{"compound": "triclinic CsH3O6Se2", "space_group": "P1", "method": "r2SCAN", "enthalpy of formation [eV/atom]": -1.10}
{"compound": "trigonal ordered LiBr0.8Cl0.2", "space_group": "P3m1", "method": "r2SCAN", "enthalpy of formation [eV/atom]": -1.80}
{"compound": "tetragonal La2OYZn", "space_group": "P4/mmm", "method": "r2SCAN", "enthalpy of formation [eV/atom]": -1.33}
{"compound": "monoclinic Br6CdCe", "space_group": "C2/m", "method": "r²SCAN+rVV10", "enthalpy of formation [eV/atom]": -1.44}
{"compound": "BaSrMgSb2", "space_group": "Cmc21", "method": "r²SCAN+rVV10", "enthalpy of formation [eV/atom]": -1.17}
{"compound": "monoclinic MoN6Na3Np2", "space_group": "C2/m", "method": "r2SCAN", "enthalpy of formation [eV/atom]": -0.91}
{"compound": "Ta2Fe3Ga", "space_group": "P63/mmc", "method": "r2SCAN", "enthalpy of formation [eV/atom]": -0.21}
{"compound": "ThIr", "space_group": "Cmcm", "method": "r2SCAN", "enthalpy of formation [eV/atom]": -1.09}
{"compound": "tetragonal InPd5Zn2", "space_group": "I4/mmm", "method": "r2SCAN", "enthalpy of formation [eV/atom]": -0.56}
{"compound": "monoclinic CoEuN3", "space_group": "C2/m", "method": "r2SCAN", "enthalpy of formation [eV/atom]": -0.46}
{"compound": "orthorhombic NiO4PdZn", "space_group": "Imma", "method": "r²SCAN+U", "enthalpy of formation [eV/atom]": -1.15}
{"compound": "trigonal Cl6InPbV", "space_group": "P312", "method": "r²SCAN+U+rVV10", "enthalpy of formation [eV/atom]": -1.28}